Simulation summary

Within r²SCAN on r²SCAN+rVV10 geometries, an S atom (bonded to C and Si of the surface) of reacted atomic S (turned into CH3S (with CH3 from the slab, on Si)) on α-cristobalite SiO$_2$(101) surface with 2.4 OSi(CH3)3 and 2.4 OH groups per nm² (at a coverage of 0.61/nm²) (remark: one of several forms of this termination; other products may be lower) is found to have an atoms-in-molecules (AIM) charge on S in the ground state of -0.73 e, a Bader charge of S with the core hole (hole charge included) of -0.37 e and a number of electrons gained by the adsorbate on core-hole formation from Bader analysis, which overestimates the charge transfer of 0.64.
Within DFT (r2SCAN), cleavage on the (100) plane of cadmium selenide (F$\bar{4}$3m, No. 216) (fracture surfaces ending in Se and Cd layers respectively, originally 1.53 Å apart) is found to have a decohesion stress at 1.05 Å opening without atomic relaxation of 16.0 GPa, a decohesion stress at 1.4 Å opening without atomic relaxation of 14.0 GPa, a decohesion stress at 1.9 Å opening without atomic relaxation of 8.37 GPa, a decohesion stress at 2.6 Å opening without atomic relaxation of 2.94 GPa and a decohesion stress at 3.6 Å opening without atomic relaxation of 0.67 GPa.